Compound; Symmetry; Case; Method; Remark; Result
rock salt Ga0.75Sc0.25N with Al on 25% of the cation sites; -; stress-free, one quasi-random Ga24Sc12Al12N48 cell; r2SCAN; -; lattice parameter a 4.259 angstrom
aqueous conversion of [Zn(C3H4N2)2(H2O)4]²⁺ (octahedral, singlet, ligand bound by 2 ring N, protonated at ring N ×2) to [Zn(C3H4N2)2(H2O)2]²⁺ (tetrahedral, singlet, ligand bound by 2 ring N, protonated at ring N ×2); -; "balanced by liquid water; ligand, in any protonation state: imidazole"; LC-ωPBE-D3(BJ)/SMD//B3LYP-D4 with no outer waters; not checked against measurements; standard-state Gibbs free energy change (25 °C) -20.0 kJ mol⁻¹
missing oxygen atom in amorphous In-Ga oxide with an In-to-Ga atomic ratio of 1:2; -; average over samples; HSE06; "a learned potential made the glass; not checked against measurements; the RPA puts such levels lower in energy"; EC − ε(+2/0) with each charge state at its lowest-energy site -0.13 eV
freestanding (111)-oriented Hf₀.₅Zr₀.₅O₂ thin film 5 cation layers thick, cut from the ferroelectric orthorhombic Pca2_1 phase; -; polar axis [001], Hf planes alternating with Zr planes, 1×2 cell, 1 × (O²⁻ adsorbed on the + face, O²⁻ removed from the − face) per 91 Å² cell; r²SCAN on r²SCAN+rVV10 geometries; not checked against measurements; "surface energy γ (mean of both faces) 1.35 J/m^2; energy with respect to the bulk monoclinic (P21/c) phase 436.9 meV per cation; parent-crystal ΔE vs. bulk monoclinic (P21/c) 54.6 meV per cation; ΔE per added surface charge pair vs. the bare slab (ΔE < 0 is favorable) -0.727 eV; vacuum level (VL) offset of the +P face with respect to the −P face 0.26 eV"
hydrogen interstitial in low-density a-InGaZnO₄ with a density of 5.24 g cm⁻³; -; N = 168 atoms, sample 8; r²SCAN + transition-state theory; "a learned potential made the glass; not checked against measurements"; "kinetic isotope effect for diffusion, DH/DD, at 100 °C 3.1; kinetic isotope effect for diffusion, DH/DD, at 200 °C 2.5; kinetic isotope effect for diffusion, DH/DD, at 300 °C 2.1; kinetic isotope effect for diffusion, DH/DD, at 400 °C 1.9"
Si; -; sulfur–oxygen defect pair (S_Si–Oᵢ), charge +1, spin 1/2, about C1 symmetry, nucleus: Si with 4 Si at 2.35 to 2.36 Å, 3.65 Å from the atom with the most spin; r²SCAN on HSE06 geometries; the isotropic part lacks core polarization; "Si-29 contact hyperfine constant -31.7 MHz; ²⁹Si anisotropic hyperfine parameter b (with A∥ = a + 2b) -2.33 MHz"
beta-Si3N4; P63/m; Ta on Si's site, net spin 1 μB at charge -2 and 0 μB at charge -3; HSE06; such energies were too low in their lab check; "vertical photoionisation energy for electron release from charge state -3 2.01 eV; vertical luminescence energy for valence-band hole capture, initial defect charge -3 3.76 eV"
gas-phase reaction Ti(NMe2)3(OEt) → TiH(NMe2)3 + MeCHO; -; -; PBE0-D3(BJ); not checked against measurements; "reaction enthalpy ΔHr at T = 298 K 229.6 kJ mol⁻¹; ΔS of reaction at T = 298 K and p = 1 bar 160 J/(mol K)"
Mg adatom on porous free-standing graphene lacking one six-atom ring, the 6 dangling-bond edge atoms each capped by one F; -; -; RPBE on r²SCAN+rVV10 geometries; "the same calculation in r2SCAN+rVV10 missed its lab check; a lower state that displaces an atom of the sheet isn't counted"; "Eb at the lowest-energy site, relative to the free atom (positive = bound) 0.12 eV; energy of the most strongly bound site measured from the adatom state on the pristine sheet -0.17 eV"
HN(CH₃)₂ adspecies on the Al termination of Al₃Ti(110); -; -; RPBE//rev-vdW-DF2; the same calculation in rev-vdW-DF2 missed its lab check; "binding energy to the surface (negative if bound) -0.51 eV; ΔE_form with CH₄, NH₃ and H₂ gases as the energy reference 1.68 eV"
β-Ga₂O₃; C2/m; carbon dopant on an oxygen site (C_O), charge +3, spin 1/2, on the O site with 3 Ga at a mean 1.91 Å, about C1 symmetry, nucleus: Ga with 5 O at 1.88 to 2.04 Å, 2.48 Å from the atom with the most spin; DD-PBE0 on HSE06 geometries; "this charge is never the stable one; the isotropic part lacks core polarization"; "⁶⁹Ga isotropic hyperfine coupling -33.6 MHz; ⁶⁹Ga anisotropic hyperfine parameter b (A∥ = a + 2b) 7.25 MHz"
Ar–Ca pair (neutral atoms, isolated); -; head-on impact, CM-frame energies, lowest electronic state obtained; scalar-relativistic MP2; not checked against measurements; "distance of closest approach at 1000 eV 0.4673 angstrom; distance of closest approach at 3000 eV 0.3032 angstrom"
Si-substituted Pca2₁ Hf₀.₅Zr₀.₅O₂, 6.25% of cation sites; -; ε = -2% (biaxial), (111) film, Hf₁₅Zr₁₅Si₂O₆₄ SQS supercell, uniform P reversal, spacer and polar layers trading places; r²SCAN+rVV10; not checked against measurements; "E_reversed − E_initial (dopants fixed in place) -0.6 meV per formula unit; Ps along c (ΔP/2) 41.1 μC/cm2; spontaneous polarization Ps perpendicular to the film plane 24.7 μC/cm2"
gaseous GaMe(OSiH3); -; name: methyl(siloxo)gallium; PBE0-D3(BJ)//ωB97X-D3(BJ); not checked against measurements; "vertical ionisation energy (VIE) 7.86 eV; adiabatic ionisation energy 6.66 eV; VEA 1.17 eV; electron affinity (adiabatic) 1.62 eV; E(neutral) − E(anion) at the anion's equilibrium geometry 1.96 eV"
the reaction star-C4* → CCC* + C* on Si-terminated IrSi(011) (axes b < a < c); -; star-C4: three bare carbon atoms around a fourth; optB88-vdW//rev-vdW-DF2; not checked against measurements; reaction energy at infinite separation of the adsorbed species 0.38 eV
a shorted capacitor of wurtzite Al0.67Sc0.33N (0001) between Au(111) electrodes; -; 8 cation planes thick, ordered alloy with zigzag chains of the rarer cation, fcc Au strained to fit the film, abrupt single-domain model; PBEsol with a finer k-mesh on r²SCAN+rVV10 geometries; "the same calculation in HSE06 missed its lab check; an electrode reconstructed"; "n-type SBH (polarization away from the interface) 1.77 eV; EC − EF at the interface that the polarisation points towards 1.12 eV; hole SBH at the interface on the tail side of the polarization vector 0.81 eV; p-type SBH (polarization into the interface) 1.46 eV"
the gas-phase dissociative ionization e⁻ + GeH2(SiH3) → GeH2 + SiH3⁺ + 2 e⁻; -; -; r²SCAN-D4//ωB97X-D3(BJ); not checked against measurements; thermochemical threshold Eth(0 K) 10.52 eV
gaseous ZnMe(SiMe3); -; name: methyl(trimethylsilyl)zinc; ωB97M-V without VV10//ωB97X-D3(BJ); -; electric dipole moment 0.40 D
bare α-Al2O3(0001); -; ordered monolayer of the sulfonic acid C10H5F17O3S (R-SO3H → RSO3* + H*, R = 1H,1H,2H,2H-perfluorodecyl, H* on a surface anion); optB88-vdW on rev-vdW-DF2 geometries; "not checked against measurements; a small difference, which magnifies errors"; differential reaction energy per molecule from 2.56 to 3.41 molecules/nm² (negative = favorable) -4.0 eV
rocksalt-structured MgO/BeO superlattice with (110) interfaces; -; 1 and 1 cation planes in turn, stress-free, space group P21, pseudocubic axes a ≤ b, single domain at 0 K and fixed strain; r²SCAN+rVV10 with PBEsol's Born charges and ε∞; "not checked against measurements; the rock-salt cell is probably only metastable; r2SCAN+rVV10 misses the rise in permittivity seen in real (Be,Mg)O films"; "smallest principal value of the zero-frequency dielectric tensor 6.83; middle eigenvalue of the static dielectric tensor 7.84; largest eigenvalue of the static dielectric tensor 8.19"
(101) surface of α-cristobalite SiO₂ with a single-silanol density of 4.9 nm⁻²; -; "Ge atom (in C6H20GeHfN3O3; bonded to 3 O, and to O of the surface) of the adsorbed product of the step Ge-O-H* + Hf(NMe2)4 → Ge-O-Hf(NMe2)3* + HNMe2 (earlier: GeCl4 binds at O-H and loses Cl as HCl, then H2O replaces the grafted group's Cl with OH, releasing HCl (three times)), coverage = 0.61/nm2"; PBEsol ΔSCF on r²SCAN+rVV10 geometries; "not checked against measurements; a 3p hole stands in for the 3d one; the product may have lower forms"; EB(Ge 3d5/2) − EB(Ge 3d5/2 of Ge bonded to 4 Cl in gas-phase GeCl₄) -2.11 eV
process HF + Ge(OH)₃(SGeH₃) → GeF(OH)₃ + SH(GeH₃) in the aqueous phase; -; non-ionized species at 1 mol·L⁻¹ in pure water, solvent not modeled explicitly; ωB97M-V/SMD//B3LYP-D4; "checked against only a few measurements; the continuum hydrates HF too weakly"; "ΔG at 25 °C -20.0 kJ mol⁻¹; electronic reaction energy ΔE -3.0 kJ mol⁻¹"
bare W(110) versus methylated amorphous SiO2 (a model of SiOCH), with 2.8 Si-CH3 and 1.4 OH per nm²; -; "initial uptake of tetrakis(dimethylamido)hafnium after the inhibitor (dimethylamino)trimethylsilane (100 Pa; a layer with a one-molecule gap in each cell wherever it stays, which leaves SiOCH with none), precursor at 10 Pa"; transition-state theory on r²SCAN+rVV10 (no better than guessing on published processes); "this method missed its lab check on sticking probabilities; first steps on ideal surfaces, not a film's selectivity; one patch of a glass that a learned potential made; the slab may have a lower form; this approach missed its lab check on selectivity; uptake on SiOCH may be too high; uptake on W(110) may be too high"; "log10(R_W(110)/R_SiOCH) for uptake at 150 °C 0.0; log10(R_W(110)/R_SiOCH) for uptake at 250 °C 0.0; log10(R_W(110)/R_SiOCH) for uptake at 350 °C 0.0"
N₂O on wurtzite-type ZnO(101̄0) bearing 3.0 singly coordinated OH, 3.0 bridging OH and 3.0 molecular H₂O per nm²; -; non-dissociative adsorption, θ = 0.75 nm⁻²; HSE06-D3//r²SCAN+rVV10; not checked against measurements; ΔE_ads (negative means binding) -0.29 eV